Calculations on LaCr<sub>2</sub>Fe<sub>2</sub>Al<sub>8</sub> (Fmmm) with r2SCAN meta-GGA yield a formation energy of -0.29 eV per atom.
Calculations on AlNb<sub>2</sub>O<sub>6</sub>(110) surface (P4<sub>2</sub>/mnm) with r2SCAN meta-GGA yield a surface energy of 0.74 J/m².
With r2SCAN+rVV10, we obtain for Bi<sub>2</sub>PtO<sub>6</sub> (P2<sub>1</sub>/c) a formation energy of -0.98 eV per atom.
Calculations on AgHg2FeTe4 (I-42m) with r2SCAN+rVV10 yield a shear modulus of 12 GPa and a Young's modulus of 33 GPa.
With r2SCAN meta-GGA, we obtain for Na<sub>2</sub>CdSiO<sub>4</sub> (I-42m) a calculated band gap of 2.62 eV.
With r2SCAN meta-GGA, we obtain for ZnWS<sub>4</sub> (I-4) an electronic permittivity by r2SCAN of 6.56.
With r2SCAN meta-GGA, we obtain for Ag<sub>2</sub>AlBO<sub>4</sub> (Pca2<sub>1</sub>) a calculated least direct gap of 1.40 eV.
With r2SCAN+rVV10, we obtain for Zr<sub>3</sub>Co<sub>2</sub>Pd<sub>2</sub>In<sub>2</sub>Sb(001) surface (I-4m2) (terminated at a different atomic plane) a surface energy of 1.67 J/m².
Calculations on Mg<sub>2</sub>ScN<sub>2</sub>H (R3m) with HSE06 hybrid DFT yield a calculated band gap of 2.74 eV.
With r2SCAN+rVV10, we obtain for YAu<sub>3</sub>P<sub>2</sub> (P-3m1) a formation energy of -0.46 eV per atom.
With r2SCAN meta-GGA, we obtain for Mg6Ti8N9 (P-3m1) a formation energy of -1.43 eV per atom.
Calculations on BaZnSbTe<sub>4</sub> (Pnnm) with r2SCAN meta-GGA yield a density of 5.12 g/cm³, an energy above competing phases of 39 meV/atom and a cohesive energy of 2.95 eV/atom.